Computed values

Formula  Symmetry  Case  Method  Remark  Result  observed
Sn2CdS3  Imm2, No. 44  2D slab, 2L  r²SCAN+rVV10  -  calculated bandgap 1.1 eV  -
WMn2Si  Fm-3m  (110) surface, 4.1 Å film  hybrid DFT (HSE06)  -  magnetic moment 1.4 μB per atom  -
AlIn5AsP5  R3, No. 146  -  hybrid DFT (HSE06)  -  calculated bandgap 1.7 eV  -
TiZr2CN2  P3m1, No. 156  zirconium-site tin (next to 3 C and 3 N), sublattice concentration 1/8  DFT (r2SCAN)  -  substitution energy E_sub 6.1 eV  -
molybdenum tetrabromide  C2/m, No. 12  neutral bromine vacancy (site 1 of 3), 30-atom simulation cell  r²SCAN+rVV10  -  total spin moment ms of the cell 9 Bohr magnetons; maximum local spin moment 1.721 Bohr magnetons  -
Pd6FeY  P4/mmm, No. 123  neutral iron vacancy, pure-element reservoirs, 32-atom supercell  hybrid DFT (HSE06)  doubtful: it includes the strain energy of another functional's geometry  formation enthalpy 2.4 eV  -
tantalum pentoxide  Pmmn, No. 59  -  PBE0  -  calculated largest spacing between adjacent energy levels near the Fermi level 4.570 eV; calculated energy separation between the highest filled and lowest empty states 4.570 eV  Ta2O5 (phase not stated): band gap 4.0 eV (approximate)
Y2Pd3RhGe4  C222  Ni substituting for Pd (4-fold site), 1 in 9  DFT (r2SCAN)  -  density of states within about 0.4 eV of the Fermi energy 0.503 states/eV per atom  -
chromium diphosphide (1 0 0) surface  C2/m, No. 12  10.6 Å thick  MS1  -  work function Φ 4.6 eV  -
Hg2Cd3SeTe4 (11-20) surface  R3m, No. 160  9.1 Å thick  r²SCAN+D3(BJ)-ATM  -  ionization energy 5.4 eV  -
Tl6SI4  P4/mnc, No. 128  -  N12-SX  -  calculated largest spacing between adjacent energy levels near the Fermi level 2.442 eV; calculated energy separation between the highest filled and lowest empty states 2.442 eV  band gap 2.04 eV (direct)
K2CdGeSeS3  Cm  -  hybrid DFT (HSE06)  -  calculated bandgap 3.5 eV  -
HgBeS2 (1 0 0) surface  Pna21, No. 33  16.0 Å thick  DFT (r2SCAN)  -  conduction band minimum below the vacuum level 4.2 eV  -
Hg3Cd2S2Se3  Cm, No. 8  -  PET-MAD-S 1.6 (machine-learned potential)  -  VRH shear modulus G 13.78 GPa; Hill-averaged Young's modulus 37.86 GPa; maximum phonon frequency at Γ (simulation cell) 267.4 cm-1; mixing energy relative to Cd5S2Se3 and Hg5S2Se3 in the Cm structure 2.416 meV/atom; Poisson's ratio from the Hill-averaged bulk and shear moduli 0.374; longitudinal wave velocity of the polycrystalline aggregate 3.195 km/s  -
Co4ZrMg  F-43m, No. 216  -  DFT (r2SCAN)  -  density of states within about 0.4 eV of the Fermi energy 0.906 states/eV per atom; spin polarisation of the electronic states near the Fermi level -48.42 %; maximum local spin moment 1.642 Bohr magnetons  -
AgInSe2  R-3m  Co substituting for In, 1 in 7  DFT-PBEsol  -  substitution energy E_sub 0.9 eV  -